compound  system  theory  remark  ⁷¹Ga quadrupolar coupling constant C_Q [MHz]
a-GaZnO (Ga:Zn = 2:1)  Ga atom (bonded to 4 O; 3.14 Å from the defect) at an O vacancy holding two H (charge +2; as one H on metal and a hydroxyl; the missing O was bonded to 3 Ga; nearest metals Ga at 1.6 Å, Ga at 2.0 Å, Ga at 2.7 Å, Ga at 3.4 Å and Ga at 3.4 Å)  HSE06 on r2SCAN geometries  such values missed their lab check; a learned potential made the glass; includes a lasting rearrangement of the glass  15.6
amorphous phase of InGaZnO₄ (270 K/ps quench)  Ga atom (bonded to 4 O; 3.63 Å from the defect) at an O vacancy (charge +2; the missing O was bonded to 1 Ga and 2 Zn; nearest metals Ga at 2.0 Å, Ga at 3.0 Å, Zn at 3.0 Å, Zn at 3.0 Å and Ga at 3.1 Å)  LAK on r2SCAN geometries  such values missed their lab check; a learned potential made the glass; includes a lasting rearrangement of the glass  12.5
amorphous In-Ga oxide (In:Ga = 1:2)  Ga atom (bonded to 5 O; 2.93 Å from the defect) at interstitial H (charge -1; as a hydroxyl; nearest metals Ga at 2.3 Å, Ga at 2.5 Å, In at 2.7 Å, Ga at 2.9 Å and In at 3.1 Å)  HSE06 on r2SCAN geometries  such values missed their lab check; a learned potential made the glass; metals trap two of the electrons, and in HSE06 such forms are almost never as stable as charge +1  -33.8
a-InGaZnO (In:Ga:Zn = 2:2:1)  Ga atom (bonded to 4 O at 1.82 to 1.87 Å), quenched sample no. 2, free of defects  r2SCAN with semicore states  such values missed their lab check; a learned potential made the glass  -16.4